cubic Y2O3 in No. 206, Ca-F pair (Ca_Y–F_O), minimum-energy configuration at every charge state; HSE (remark: the supercell may bias an open shell's anisotropy; not checked against measurements); E_f(strained) − E_f(unstrained) for q = +1 at EF = E_VBM, hydrostatic ΔV/V0 = -1.5% 57 meV; E_f(strained) − E_f(unstrained) for q = +1 at EF = E_VBM, hydrostatic ΔV/V0 = +1.5% -62 meV; E_f(ε) − E_f(0) for charge state q = +1 with EF at the VBM, biaxial strain ε = -2% in the (001) plane, most favorable orientation 13 meV; strain-induced shift in formation energy for the lowest-energy defect orientation, uniaxial stress along [110], -1% strain, q = +1, EF = E_VBM 9 meV; strain-induced shift in formation energy for the lowest-energy defect orientation, uniaxial stress along [110], +1% strain, q = +1, EF = E_VBM -24 meV
amorphous HfO2 with 6.7 OH groups/nm², C atom (in C6H17HfN2O; bonded to 2 H, N and C; 2.5 Å above the adsorbate-free surface's top heavy atom) of the adsorbed product of the step O-Hf(NEtMe)3* + H2O → O-Hf(NEtMe)2(OH)* + HNEtMe (earlier: Hf(NEtMe)4 binds at O-H and loses NEtMe as HNEtMe), adsorbed at an areal density of 0.84/nm²; PBEsol ΔSCF on r²SCAN+rVV10 geometries (remark: not checked against measurements; one small patch, and a learned potential made the glass; the product may have lower forms); XPS chemical shift of C 1s vs. C bonded to 2 H, N and C in Hf(NEtMe)4(g) -1.10 eV
cleavage of hydrogen from surface-bound AlH(CH3)2Cl, with Al(CH3)2Cl and H both staying adsorbed, on Ni2Al3(10-11) terminated by aluminum; optB88-vdW//rev-vdW-DF2 (remark: this method puts whole depositions too far uphill); energy of reaction with all species adsorbed separately -0.01 eV
GaN, Al-Fe pair (Al_Ga–Fe_Ga), charge 0, spin 5/2, about C1 symmetry, nucleus: N with 3 Ga at 1.95 Å and 1 Fe at 1.97 Å, 1.97 Å from the atom with the most spin; HSE; smallest-magnitude principal value of the ¹⁴N hyperfine tensor 4.13 MHz; principal component of A(¹⁴N) with the second-largest magnitude 4.14 MHz; largest-magnitude principal component of the nitrogen-14 hyperfine interaction 7.04 MHz; part of the ¹⁴N hyperfine constant a_iso due to core-electron spin polarization -1.51 MHz
hexagonal La2O3 in P-3m1, Sr on La's site next to a vacancy of O, charge 0, spin 1/2, on the O site with 6 La at a mean 2.73 Å, about Cs symmetry; PBEsol on HSE06 geometries; combined contribution of all lanthanum atoms to the net spin magnetisation 0.65 electrons; combined contribution of all oxygen atoms to the net spin magnetisation 0.24 electrons; combined contribution of all strontium atoms to the net spin magnetisation 0.11 electrons
InP, vacancy-mediated Zr diffusion on the In sublattice, path: the lowest for long-range travel, charge -2; r²SCAN (remark: this method missed its lab check); activation volume for migration (positive when the barrier increases with pressure) 1.1 Å³; strain derivative of the migration barrier for biaxial strain in the (001) plane (tensile positive), minimum over orientations -56 meV/%; strain derivative of the migration barrier for biaxial strain in the (001) plane (tensile positive), maximum over orientations 66 meV/%; (∂Em/∂ε)_min over orientations, uniaxial stress along [110], tension positive -34 meV/%; largest (most positive) strain coefficient of the migration energy among orientations, under uniaxial tension along [110] 54 meV/%
beta-Ga2O3, Re-on-Ga substitution, charge +1, spin 3/2, on the Ga site with 6 O at a mean 2.00 Å, about Cs symmetry, nucleus: Re with 6 O at 2.00 to 2.06 Å, part of the defect and with the most spin; r²SCAN on HSE06 geometries; atomic spin population (Voronoi partitioning) 2.256 electrons
lithium and tantalum co-doped AlN, rocksalt phase, at 4.17% and 4.17% of the cation sites, respectively, zero external stress, random alloy modelled by one Al44Li2Ta2N48 SQS; HSE06 on r²SCAN+rVV10 geometries (remark: the same calculation in r2SCAN+rVV10 missed its lab check); energy difference from the wurtzite phase, E − E_wurtzite 231.6 meV per formula unit